Computed values

When TiMoSi in No. 189 is calculated with LDA, the average DOS within approximately ±0.2 eV of the Fermi level is 0.931 states/eV per atom.

We ran r²SCAN on BaSnHf2O6 in No. 123 and found that its electron effective mass m* is 0.65 m_0.

As measured, V2O4 (P21/c) has a formation enthalpy of -342 kcal/mol (298 K). When VO2 in Fm-3m is calculated with AM05 (remark: doubtful: it includes the strain energy of another functional's geometry), the ΔHf is -2.03 eV/atom.

When MgH4ZnO4 in P2/m (+2.4% biaxial strain in the (100) plane) is calculated with PBE+D4, the E_strained − E_unstrained is 5.544 meV per atom and the mean biaxial stress (tension positive) is 4.327 GPa.

We ran LDA on Mg7ZnO8 in Cmmm (-2.25% uniaxial strain along [100], other dimensions held) and found that its avg. NN distance rNN is 2.056 angstrom, its shortest O–neighbor distance in the first coordination shell is 2.048 angstrom and its maximum first-shell bond length around oxygen is 2.090 angstrom.

We ran PET-MAD-S 1.6 (machine-learned potential) on TiNbN2 in No. 12 and found that its min. optical phonon freq. at Γ (imag. as negative) is 122.3 cm^-1.

We ran PBE on FeNi5O6 in No. 12 (-1% biaxial strain in the (001) plane) (remark: not the ground state; doubtful) and found that its average DOS within approximately ±0.4 eV of the Fermi level is 0.593 states/eV per atom, its spin polarisation near the Fermi level is -44.62 % and its E_strained − E_unstrained is 1.350 meV per atom.

In the lab, BaTiO3 (perovskite) shows a band gap of 3.2 eV (approximate, undoped). We ran GW (G₀W₀@LDA) on BaTiO3 in No. 38 and found that its calculated band gap is 3.79 eV.

When Cr2Cu2C in P4/mmm is calculated with r²SCAN (remark: not the ground state; doubtful: the run may have ended in a false, metastable or unconverged electronic or spin state), the average DOS within approximately ±0.2 eV of the Fermi level is 0.619 states/eV per atom, the spin polarisation near the Fermi level is 37.84 % and the highest spin magnetic moment among all atomic sites is 3.880 Bohr magnetons.

When TaMo2ReS8 in No. 25 (-0.5% biaxial strain in the (010) plane) is calculated with rev-vdW-DF2, the atomic volume is 17.9 Å3/atom.

As measured, CdSe (α, P63mc) has a band gap of 1.74 eV (298 K). When CdSe in P3221 is calculated with HSE06, the calculated band gap is 1.28 eV.

Experimentally, AgCl (Fm-3m) has a static permittivity of 12.3 (rock salt (B1), at 1 MHz). We ran PBEsol on rock-salt AgCl and found that its low-frequency dielectric constant is 12.2.

As measured, unstrained NbO2 (I41/a) has a band gap of 0.88 eV. When NbO2 in No. 136 (on the lattice of RuO2) is calculated with HSE06, the calculated band gap is 0.00 eV.

We ran r2SCAN+rVV10 on Sc2MnS4Cl2 in No. 139 (+1.5% shear strain between [110] and [001]) (remark: doubtful: the average over energy may be far from the value at the Fermi level itself, and can even change the other way) and found that its spin polarisation near the Fermi level is 98.44 %.

We ran vdW-DF-C09 on LaYSc2O6 in No. 155 and found that its directional harmonic mean hole mass ⟨1/mh*⟩⁻¹ is 0.821 m_0.

We ran PBE on Fe5CoSe6 in P-3m1 (+1.5% uniaxial strain along [11-20]) and found that its average DOS within approximately ±0.4 eV of the Fermi level is 1.097 states/eV per atom, its spin polarisation near the Fermi level is -43.25 %, its highest spin magnetic moment among all atomic sites is 2.427 Bohr magnetons, its E_strained − E_unstrained is 1.120 meV per atom and its applied uniaxial stress (σ > 0 for tension) is 1.462 GPa.

We ran PBE+D3(BJ) on Mo3ReS5Se3 in No. 6 (+2% uniaxial strain along [010]) and found that its maximum first-shell bond length around rhenium is 2.504 angstrom and its average strain perpendicular to the loading direction is -0.463 %.

We ran r²SCAN on L12 TiPt3 (+2.4% biaxial strain in the (001) plane) (remark: without LO-TO splitting) and found that its highest phonon wavenumber at q = 0 (without LO–TO splitting) is 170 cm^-1.

We ran LAK on Pb3Zr2O7 in No. 139 and found that its directional harmonic mean hole mass ⟨1/mh*⟩⁻¹ is 0.593 m_0.

When Pb2SnTiO6 in No. 123 is calculated with mBJ, the calculated Eg^dir is 2.440 eV.

We ran PBE on YScAlN3 in No. 156 (on the lattice of YScGaN3) and found that its min. optical phonon freq. at Γ (imag. as negative) is 129.8 cm^-1 and its mean clamped-ion dielectric constant is 9.281.

When PbGeSSe in Pmc21 (-1.5% biaxial strain in the (010) plane, other dimensions held) is calculated with GW (G₀W₀@PBE), the calculated band gap is 0.82 eV.

We ran PBEsol on SnGeSi2O8 in No. 5 (+2.4% biaxial strain in the (001) plane) and found that its calculated Eg^dir is 3.389 eV.

We ran LDA on FeSn in No. 191 (on the lattice of FeGe) and found that its calculated band gap is 0.00 eV.

We ran PBEsol on NiPdSi2 in No. 4 (at 8 GPa) and found that its maximum first-shell bond length around nickel is 2.757 angstrom and its volume change is -3.958 %.

When Na6S5O in No. 157 (-1.5% biaxial strain in the (0001) plane) is calculated with HSE06@PBE, the calculated band gap is 2.07 eV.

When cubic perovskite CaNbO3 in No. 221 is calculated with LDA, the ν_VRH is 0.348, the polycrystalline P-wave velocity is 7.863 km/s, the transverse acoustic velocity vT in polycrystalline form is 3.799 km/s and the Debye temperature ΘD from the average sound velocity is 549.5 K.

When TlO4Cl in No. 216 (+2.25% biaxial strain in the (110) plane) is calculated with HSE06@PBE, the calculated Eg^dir is 6.154 eV.

We ran PBEsol on α-LiAlO2 (+0.75% biaxial strain in the (0001) plane) and found that its calculated band gap is 6.16 eV.

We ran LDA on Tl2SnTe3 in C2/m and found that its atomic volume is 33.2 Å3/atom.

We ran PBE on La11Fe4In9 in No. 65 and found that its ΔHf is -0.31 eV/atom.

We ran PET-OMAD-S (machine-learned potential) on a sheet of TiSeTe (remark: without LO-TO splitting) and found that its highest phonon wavenumber at q = 0 (without LO–TO splitting) is 286 cm^-1.